First-principles data

tetragonal silica (SiO$_2$) [I4$_1$/amd, tetragonal], uniaxial strain ε = -2.4% along [100] by SevenNet-0+D3(BJ) (machine-learned potential) -> E$_{strain}$ 6.453 meV per atom, longitudinal stress in uniaxial tension (+) or compression (−) -10.07 GPa
hexagonal Cs1 Lu1 S2 [P6$_3$/mmc, hexagonal], biaxially strained by +3% in the (0001) plane by PET-OMAD-S+D3(BJ) (machine-learned potential) -> E$_{strain}$ 10.55 meV per atom, average in-plane stress (tensile positive) 2.063 GPa
CrVO4-type iron vanadate, +0.75% shear, axes [001] and [010] by PET-OMat-S (machine-learned potential) (remark: not the ground state) -> E$_{strain}$ 0.119 meV per atom, shear stress component 0.410 GPa
tetragonal LaOCl [P4/nmm], +4.5% biaxial strain in the (100) plane by PET-OMAD-S (machine-learned potential) -> E$_{strain}$ 11.26 meV per atom, average in-plane stress (tensile positive) 0.072 GPa
tetragonal Al2 As1 Sb1 [P$\bar{4}$m2, tetragonal], +2% strain along the [110] axis, no transverse cell relaxation by PBEsol -> E$_{strain}$ 2.942 meV per atom, longitudinal stress in uniaxial tension (+) or compression (−) 1.823 GPa
SnSi3O8 [Cmmm], -2.4% uniaxial strain along [001], other dimensions held by LDA -> E$_{strain}$ 10.85 meV per atom, longitudinal stress in uniaxial tension (+) or compression (−) -16.68 GPa
HfSSe [P3m1], -1.5% uniaxial strain along [0001] by PBE+D3(BJ) -> E$_{strain}$ 0.862 meV per atom, longitudinal stress in uniaxial tension (+) or compression (−) -0.741 GPa
monoclinic As1 Ga4 P2 Sb1 [Cm, monoclinic], biaxially strained by -1.2% in the (001) plane by PET-OMAD-S (machine-learned potential) -> E$_{strain}$ 2.609 meV per atom, average in-plane stress (tensile positive) -1.505 GPa
TaNb5N6 [C2/m], +2% biaxial strain in the (001) plane, other dimensions held by PET-MAD-S 1.6 (machine-learned potential) -> E$_{strain}$ 16.68 meV per atom, average in-plane stress (tensile positive) 11.69 GPa
alpha-Ti [P63/mmc], +1% biaxial strain in the (0001) plane by GFN1-xTB (tight binding) -> E$_{strain}$ 3.182 meV per atom, average in-plane stress (tensile positive) 2.620 GPa
51R-silicon carbide [R3m, rhombohedral], biaxially strained by +2% in the (0001) plane by Tersoff (force field) -> E$_{strain}$ 14.67 meV per atom, average in-plane stress (tensile positive) 11.21 GPa
germanium selenide (GeSe), two-dimensional structure, in-plane ε$_{xx}$ = ε$_{yy}$ = +3% by PBEsol -> E$_{strain}$ 14.04 meV per atom, avg. in-plane σ$_{2D}$ (tension > 0) 1.695 N/m